First-principles data

DD-r2SCAN gives As on O's site in monoclinic HfO2 (space group P21/c) (on the O site with 4 Hf neighbours at a mean 2.20 Å, net spin 1 μB at charge +4 and 0 μB at charge +3) (remark: it has rearranged away from the named sites; one charge is never the lowest (negative U); an unsure charge correction) a generalised configuration coordinate offset ΔQ between the +4 and +3 charge states of 2.51 amu^½ Å and a largest atom displacement on changing charge state, +4/+3 of 0.10 angstrom.